Computed values

Q: What does rVV10 give for C24H16F4I2N2 (P-1, triclinic) (+2.4% uniaxial strain along [010], other dimensions held) (remark: doubtful)?
A: The reciprocal of the direction-averaged inverse hole effective mass is 3.433 mₑ.

Task: estimate the mBJ result for LaY2Al3O9 (Cm, monoclinic) (remark: doubtful).
Answer: reciprocal of the direction-averaged inverse hole effective mass 5.927 mₑ